Computed values

formula, space group, case, method, remark, result
TiRuAgAl intermetallic, "I-4m2, No. 119", -, PET-OMAD-S (machine-learned potential), -, Hill shear modulus 46.02 GPa; aggregate Young's modulus Y (VRH) 126.0 GPa; C11 207.3 GPa; C12 175.2 GPa; C13 106.9 GPa; C33 252.2 GPa
Mg3PdAl3Ge2 (magnesium palladium aluminum germanide), "P-62m, No. 189", "(10-10) facet, d_slab = 5.8 Å", r²SCAN+rVV10, -, calculated energy band gap 0.00 eV
Zn12In, I4/mmm, -, PET-OMat-S (machine-learned potential), doubtful: it relaxed to a cell whose proportions differ from the given one's by over 8%, Hill shear modulus 10.57 GPa; aggregate Young's modulus Y (VRH) 29.95 GPa; C11 79.68 GPa; C12 52.55 GPa; C13 52.89 GPa; C33 67.19 GPa
Nb3VN4 (niobium vanadium nitride), "P3m1, No. 156", "neutral Nb-site vacancy (v_Nb) (site 3 of 3), 32-atom supercell", DFT-PBEsol, -, mean density of states in a window of roughly ±0.4 eV centred on EF 0.548 states/eV per atom
Cs3Ag2Cl3Br2, I4/mmm, "(100) surface, 7.7 Å film", HISS, doubtful: it includes the strain energy of another functional's geometry, surface energy 0.13 J/m2
Sr2CdPAs, "Cmc2_1, No. 36", -, DFT-PBEsol, -, bulk modulus B0 47 GPa
ScTiNi4Al2 intermetallic, "P4/mmm, No. 123", "In substitutional on Al (In_Al) (14-fold site), 1 of 8 replaced", DFT (r2SCAN), -, mean density of states in a window of roughly ±0.4 eV centred on EF 0.637 states/eV per atom
AuAg4Al intermetallic, "Cmmm, No. 65", "(010) facet, d_slab = 12.5 Å", WC, -, surface energy 1.29 J/m2
HfZr3S4Se4, "P1, No. 1", "neutral Zr-site vacancy (V_Zr) (site 3 of 3), 24-site supercell, all Δμ = 0 relative to the elemental phases", HSE06+D3(BJ), doubtful: it includes the strain energy of another functional's geometry, E_f 7.40 eV
silicon(001) slab, "C2/m, No. 12", "12.5 Å slab, dangling bonds saturated with H", r²SCAN+rVV10, -, EA 3.75 eV
NiAs-type titanium monoselenide, -, "Bi substitutional on Ti (Bi_Ti), 1 of 18 replaced", DFT-PBEsol, -, ΔE_sub 4.80 eV
Sc4Co2Au intermetallic, "R-3m, No. 166", "(0001) facet, d_slab = 14.2 Å", WC, doubtful: it includes the strain energy of another functional's geometry, surface energy 1.27 J/m2
Cu2WO5, C2/m, "S substituting for O (4-fold site), 1 in 20", DFT (r2SCAN), -, unit-cell parameter a 9.874 Å; b 6.682 Å; lattice parameter c 8.349 Å; mean dopant–neighbour distance over the 4 closest atoms 2.268 Å; change in average atomic volume 7.175 %
Sr2Rh3Sb4 (strontium rhodium antimonide), "Fmmm, No. 69", -, DFT-PBEsol, -, mean density of states in a window of roughly ±0.2 eV centred on EF 0.522 states/eV per atom
Ti2Pt intermetallic, "I4/mmm, No. 139", "(100) facet, d_slab = 9.4 Å", EAM (force field), -, surface energy 1.80 J/m2
Au3Al3SeS5, Cm, -, PBEsol+D3(BJ), -, conduction-band effective mass 0.33 m_0
SnGeIn4Se8, R3m, -, DFT (r2SCAN), -, mean density of states in a window of roughly ±0.4 eV centred on EF 0.228 states/eV per atom
H2P2ZrO6, -, "N substitutional on O (N_O) in a sheet, 1 of 18 replaced", DFT (LDA), doubtful: it includes the strain energy of another functional's geometry, ΔE_sub 5.09 eV
CaSc4Zn5, P4/mmm, "(101) surface, 6.6 Å film", HISS, doubtful: it includes the strain energy of another functional's geometry, surface energy 1.47 J/m2
Al2PSb, "Pmc2_1, No. 26", "Pb substitutional on Al (Pb_Al) (site 2 of 2), 1 of 16 replaced", WC, doubtful: it includes the strain energy of another functional's geometry, ΔE_sub 1.55 eV
TiCo2NiSi5, P3m1, "Nb substituting for Ti, 1 in 4", DFT-PBEsol, -, unit-cell parameter a 3.801 Å; lattice parameter c 9.489 Å; mean dopant–neighbour distance over the 10 closest atoms 2.604 Å; change in average atomic volume 0.577 %
Ta2RuCoSi2 (tantalum ruthenium cobalt silicide), "R-3m, No. 166", -, DFT (r2SCAN), -, formation energy per atom -0.14 eV/atom
PdNiGa intermetallic, "P4/nmm, No. 129", "Zn substitutional on Ga (Zn_Ga), 1 of 8 replaced", r²SCAN+SOC, -, mean density of states in a window of roughly ±0.4 eV centred on EF 0.616 states/eV per atom
CaCu5-type SrPt5, -, "neutral Pt-site vacancy (V_Pt) (8-fold site), 36-atom supercell", rMS-RPBEl, -, mean density of states in a window of roughly ±0.4 eV centred on EF 0.717 states/eV per atom